Simulation summary

At the r2SCAN+rVV10 level, orthorhombic Ag₃NbTe₂Se₂ (Cmm2, #35) shows an isochoric specific heat at 298 K of 0.231 J/(g K).

At the DFT-r2SCAN level, orthorhombic LiSr₃As₂H (Pnma, #62) shows a rms displacement at 298 K (As, a) of 0.092 Å, a rms displacement at 298 K (As, b) of 0.091 Å, a rms displacement at 298 K (As, c) of 0.103 Å, a rms displacement at 298 K (H, a) of 0.163 Å, a rms displacement at 298 K (H, b) of 0.154 Å and a rms displacement at 298 K (H, c) of 0.159 Å.

According to DFT-r2SCAN, tetragonal Ba₂HfTiN₄ (P4mm, #99) has a rms displacement at 298 K (N, c) of 0.092 Å and a rms displacement at 298 K (N, perpendicular to c) of 0.085 Å.

At the HSE06 + spin-orbit coupling level, holes in BaSbO2Cl (Cmcm) shows a Seebeck coefficient at 600 K (doping 1e+18 per cm³) of 735 μV/K, a Seebeck coefficient at 600 K (doping 1e+19 per cm³) of 537 μV/K, a Seebeck coefficient at 600 K (doping 1e+20 per cm³) of 338 μV/K and a Seebeck coefficient at 600 K (doping 1e+21 per cm³) of 141 μV/K.

At the r2SCAN+rVV10 level, orthorhombic RbEuSiS₄ (P2₁2₁2₁, #19) (remark: may be too low, without LO-TO splitting) shows a highest phonon frequency of 546 cm-1.

According to DFT-r2SCAN, marcasite-type OsTe₂ has a mean phonon frequency (Os) of 150 cm-1 and a mean phonon frequency (Te) of 161 cm-1.

According to r2SCAN+rVV10 and r2SCAN, orthorhombic Rb₂TeSe₂ (Cmc2₁, #36) has a strongest infrared line of 184 cm-1, a strongest infrared line's intensity of 309 km/mol, a total infrared intensity of 637 km/mol and a highest polar longitudinal frequency of 218 cm-1.

At the r2SCAN + spin-orbit coupling level, electrons in orthorhombic CuInSeS (I2₁2₁2₁, #24) (remark: The undoped crystal's own electrons and holes change the coefficient by 10 μV/K or more up to 10¹⁸ per cm³ at 600 K and up to 10¹⁹ at 900 K, and the second set's often at heavier doping and lower temperature too. Those values hang on the gap, and on giving electrons and holes the same relaxation time. r2SCAN usually makes a gap too narrow. HSE06 gives these bands a gap of 0.97 eV) shows a highest power factor over relaxation time (300 K) of 0.79 ×10¹⁰ W/(m K² s), a highest power factor over relaxation time (600 K) of 2.4 ×10¹⁰ W/(m K² s) and a highest power factor over relaxation time (900 K) of 4.9 ×10¹⁰ W/(m K² s).

According to DFT-r2SCAN, double perovskite Ba₂TmRuO₆ (calculated at 300 K) has a frequency below which heat is carried (50%) of 83 cm-1 and a frequency below which heat is carried (90%) of 175 cm-1.

According to DFT-r2SCAN, orthorhombic LuGaO₃ has a formation energy of -3.0 eV per atom.

At the DFT-r2SCAN level, Heusler Ni₂NbGa shows a strongest Raman line of 129 cm-1.

According to r2SCAN+rVV10, monoclinic SrCa₅Te₆ (C2/m, #12) has an isochoric specific heat at 298 K of 0.275 J/(g K).